Relaxed structures from a DFT study of these cases:
- solid Hf(C9H20N3)2Cl2 (C9H20N3 has SMILES CCN=C([N-]C(C)(C)C)N(C)C); molecular crystal, hypothetical packing copied from the Zr analogue, an ordered model of a disordered crystal
- gaseous Hf(C9H20N3)2Cl2 (C9H20N3 has SMILES CCN=C([N-]C(C)(C)C)N(C)C); hypothetical packing copied from the Zr analogue, an ordered model of a disordered crystal

They can include metastable forms, forms that only their symmetry keeps from distorting, and reference structures, such as a clean host or a free molecule. Many lattices were held, and may come from another functional.

The crystal (Hf(C9H20N3)2Cl2), relaxed in rev-vdW-DF2 with the lattice free:
{"group": "P2_1/c", "cell": {"a": 14.217, "b": 12.038, "c": 15.938, "beta": 118.05}, "sites": [["C", "4e", 0.0225, 0.6825, 0.5614], ["C", "4e", 0.0975, 0.049, 0.2788], ["C", "4e", 0.1155, 0.5215, 0.0943], ["C", "4e", 0.1346, 0.7276, 0.6234], ["C", "4e", 0.1481, 0.1184, 0.3699], ["C", "4e", 0.1902, 0.5513, 0.463], ["C", "4e", 0.1919, 0.6239, 0.246], ["C", "4e", 0.2024, 0.0854, 0.8529], ["C", "4e", 0.2166, 0.1427, 0.1801], ["C", "4e", 0.2484, 0.5245, 0.4048], ["C", "4e", 0.2652, 0.5198, 0.7866], ["C", "4e", 0.2985, 0.0175, 0.7151], ["C", "4e", 0.3678, 0.5105, 0.473], ["C", "4e", 0.3889, 0.1396, 0.3249], ["C", "4e", 0.4229, 0.7352, 0.3007], ["C", "4e", 0.4274, 0.6386, 0.8172], ["C", "4e", 0.4353, 0.5831, 0.7338], ["C", "4e", 0.4724, 0.1163, 0.5874], ["Cl", "4e", 0.0515, 0.6877, 0.8684], ["Cl", "4e", 0.3328, 0.6836, 0.0233], ["H", "4e", 0.0015, 0.1287, 0.8961], ["H", "4e", 0.0205, 0.6336, 0.5022], ["H", "4e", 0.0258, 0.0081, 0.2736], ["H", "4e", 0.0363, 0.2499, 0.4693], ["H", "4e", 0.043, 0.5659, 0.0831], ["H", "4e", 0.07, 0.1043, 0.2166], ["H", "4e", 0.0918, 0.1828, 0.367], ["H", "4e", 0.097, 0.0683, 0.5855], ["H", "4e", 0.1039, 0.5594, 0.4157], ["H", "4e", 0.1188, 0.0776, 0.7977], ["H", "4e", 0.1384, 0.5482, 0.0402], ["H", "4e", 0.152, 0.0881, 0.1315], ["H", "4e", 0.1575, 0.7143, 0.0828], ["H", "4e", 0.1691, 0.0653, 0.4327], ["H", "4e", 0.1816, 0.2135, 0.2002], ["H", "4e", 0.1914, 0.6576, 0.6431], ["H", "4e", 0.2033, 0.016, 0.0142], ["H", "4e", 0.2047, 0.1458, 0.9058], ["H", "4e", 0.2195, 0.6294, 0.5027], ["H", "4e", 0.2215, 0.1598, 0.3791], ["H", "4e", 0.2485, 0.1211, 0.8203], ["H", "4e", 0.2578, 0.1761, 0.1414], ["H", "4e", 0.2857, 0.1082, 0.7069], ["H", "4e", 0.3302, 0.5099, 0.1669], ["H", "4e", 0.3579, 0.5011, 0.2884], ["H", "4e", 0.3579, 0.7133, 0.23], ["H", "4e", 0.3602, 0.5927, 0.6673], ["H", "4e", 0.3676, 0.2163, 0.3506], ["H", "4e", 0.3808, 0.0563, 0.0249], ["H", "4e", 0.401, 0.148, 0.5902], ["H", "4e", 0.4016, 0.5882, 0.5123], ["H", "4e", 0.4117, 0.6906, 0.3557], ["H", "4e", 0.4118, 0.012, 0.9342], ["H", "4e", 0.4362, 0.1641, 0.2895], ["H", "4e", 0.4386, 0.0885, 0.3868], ["H", "4e", 0.4559, 0.0054, 0.2453], ["H", "4e", 0.4585, 0.0277, 0.5687], ["H", "4e", 0.4796, 0.1606, 0.5303], ["H", "4e", 0.4979, 0.6255, 0.7236], ["H", "4e", 0.4985, 0.7065, 0.3045], ["Hf", "4e", 0.2121, 0.6995, 0.8516], ["N", "4e", 0.1449, 0.7229, 0.2113], ["N", "4e", 0.1669, 0.5398, 0.777], ["N", "4e", 0.1993, 0.5403, 0.1908], ["N", "4e", 0.233, 0.6217, 0.3419], ["N", "4e", 0.293, 0.0797, 0.2613], ["N", "4e", 0.3294, 0.6089, 0.8233]]}

A free molecule (18 C, 2 Cl, 40 H, 1 Hf and 6 N atoms), relaxed in rev-vdW-DF2:
67
pbc="F F F"
H -0.552 -2.987 -3.153
H 1.109 -3.061 -3.807
H 0.373 -1.479 -3.397
H 1.772 -4.535 -1.823
H 0.113 -4.489 -1.16
H 1.493 -3.903 -0.177
H -2.362 -0.114 3.585
H -3.877 0.822 3.512
H -2.515 1.424 4.501
H -2.28 3.447 1.401
H -2.858 3.492 3.085
H -3.927 2.859 1.802
H 0.842 -3.59 2.009
H 0.411 -2.104 2.888
H -0.821 -3.373 2.62
H 1.146 2.99 3.258
H 0.761 2.706 4.976
H -0.547 3.056 3.818
H 3.59 1.624 -1.391
H 4.8 0.801 -2.406
H 4.382 0.142 -0.797
H 1.623 -0.068 -4.147
H 1.918 1.479 -3.302
H 3.207 0.727 -4.281
H 3.82 -2.122 -1.821
H 4.456 -1.347 -3.29
H 2.905 -2.195 -3.355
H -3.258 -0.471 0.257
H -4.112 0.382 -1.054
H -3.962 1.141 0.542
H -0.629 0.65 -2.206
H -2.307 0.249 -2.666
H -1.442 -0.774 -1.486
H -2.863 3.212 -0.54
H -3.005 2.486 -2.152
H -1.404 3.008 -1.546
H -0.744 -2.896 0.139
H -1.198 -1.472 1.082
H 1.264 0.557 3.849
H -0.418 0.578 4.379
Cl 3.061 0.9 1.796
Cl 1.379 2.944 -0.667
N 0.951 -2.612 -1.735
N -2.304 1.597 2.379
N 0.74 -1.386 0.316
N -0.064 0.713 2.285
N 1.778 -0.356 -1.354
N -1.061 1.151 0.347
C 0.454 -2.528 -3.094
C 1.078 -3.951 -1.191
C -2.776 0.902 3.559
C -2.877 2.909 2.146
C 0.041 -2.853 2.172
C 0.415 2.535 3.944
C 3.978 0.642 -1.69
C 2.371 0.52 -3.594
C 3.536 -1.558 -2.724
C -3.439 0.518 -0.193
C -1.59 0.261 -1.831
C -2.362 2.551 -1.259
C -0.361 -2.163 0.87
C 0.291 1.035 3.666
C 2.881 -0.218 -2.346
C -2.121 1.141 -0.684
C 1.168 -1.493 -0.955
C -1.186 1.162 1.686
Hf 1.116 0.784 0.405
